Computed values

compound	space group	system	method	result
tantalum nitride (TaN)	#189	C on the N site (CN), 1 of 18 replaced	GGA-PBEsol	energy of substitution 1.6 eV
3R-calcium disilicide	-	(10-11) surface, slab thickness = 19.4 Å	GGA-PBE	N(E) within ~0.2 eV of E_F 0.341 states/eV per atom